Simulation summary

DFT-HSE06 run on BaVSn2F8 in P-1 finished: calculated energy band gap = 1.88 eV
DFT-PBEsol run on La2OSe2 in Cmc21, (110) surface, 8.0 Å film finished: calculated energy band gap = 2.02 eV
DFT-HSE06 run on HfPTe in Immm finished: calculated energy band gap = 0.00 eV
DFT-r2SCAN run on CdHg3S4 in Amm2 (remark: doubtful) finished: calculated energy band gap = 0.30 eV
HISS run on Cs3Ag2Cl3Br2 in I4/mmm, (100) surface, 7.7 Å film finished: calculated energy band gap = 4.05 eV
BEEF-vdW run on TlO3Cl in R3m (remark: doubtful: it relaxed to a cell whose proportions differ from the given one's by over 8%) finished: calculated energy band gap = 4.41 eV
HSEsol run on LaCrAs2 in R-3m, (11-20) facet, film 6.0 angstroms in thickness finished: calculated energy band gap = 0.00 eV
DFT-PBEsol run on TiNb in P4/mmm, (110) facet, film 14.5 angstroms in thickness finished: calculated energy band gap = 0.00 eV
r2SCAN50 run on Bi4SeS2Te3 in Pm finished: calculated energy band gap = 2.23 eV
DFT-HSE06 run on Sc3In2Te6 in C2/m, (010) surface, 12.3 Å film finished: calculated energy band gap = 0.00 eV
DFT-HSE06 run on MgRhZn in I4/mmm, (001) facet, film 20.4 angstroms in thickness finished: calculated energy band gap = 0.00 eV
DFT-HSE06 run on MgP4 in P21/c finished: calculated energy band gap = 1.21 eV
DFT (LDA) run on KCaBrI2 in P21/m, (010) surface, 6.9 Å film finished: calculated energy band gap = 3.53 eV
DFT-r2SCAN run on BaRhCu2, slab cut parallel to the (11-20) plane, ~8 Å thick, indexed on the ordered crystal's axes, outermost Cu replaced by Ni finished: calculated energy band gap = 0.00 eV
HSE03 run on Ni5Sn3 in Cmmm finished: calculated energy band gap = 0.00 eV
DFT-r2SCAN run on Ni2ZnAl2 in P-3m1, (0001) facet, film 9.7 angstroms in thickness finished: calculated energy band gap = 0.00 eV
SG4 run on TiSnSSe3 in Cm, atomically thin sheet, 2-layer slab finished: calculated energy band gap = 0.00 eV
DFT-PBEsol run on CsVS2 in C2/c finished: calculated energy band gap = 0.00 eV
DFT-r2SCAN run on Sr2Ni in P-1 finished: calculated energy band gap = 0.00 eV
DFT-HSE06 run on CdZnO2 in Pna21, (010) surface, 3.4 Å film finished: calculated energy band gap = 3.21 eV
HSE03 run on La6P5S in C2/m finished: calculated energy band gap = 0.00 eV
DFT-HSE06 run on AuSn3Sb in P21/c finished: calculated energy band gap = 0.00 eV
HISS run on Ag6Cu in R-3m finished: calculated energy band gap = 0.00 eV
DFT-HSE06 run on Rb2KCu3As2 in R-3m finished: calculated energy band gap = 2.10 eV
HSE12s run on Cs2SeCl6 in Fm-3m, (110) surface, 3.6 Å film finished: calculated energy band gap = 3.88 eV
DFT-HSE06 run on Au4In in I4/m, (100) facet, film 13.2 angstroms in thickness finished: calculated energy band gap = 0.00 eV
optB88-vdW run on CaNi4Sn6 in I-42m, (001) facet, film 4.7 angstroms in thickness finished: calculated energy band gap = 0.00 eV
HSE12s run on BaMgAg in P4/nmm, (100) facet, film 4.7 angstroms in thickness finished: calculated energy band gap = 0.00 eV
DFT-HSE06 run on CsRb2MgBr5 in Immm, (100) facet, film 5.2 angstroms in thickness finished: calculated energy band gap = 4.78 eV
PBEsol+SOC run on Zr6FeCo5 in Cmmm, (010) surface, 6.7 Å film finished: calculated energy band gap = 0.00 eV
DFT-PBEsol run on Fe3Al2 in Fdd2, (100) facet, film 6.4 angstroms in thickness finished: calculated energy band gap = 0.00 eV
HISS run on Mo2SSe2Te in Cm finished: calculated energy band gap = 1.33 eV